Simulation summary

Formula; Space group; Theory; ΔEf [eV/atom]
SbTe₅; P2/m; rev-vdW-DF2; 0.02
scandium titanium nitride (ScTi₂N); Cmmm; r2SCAN+rVV10; -1.06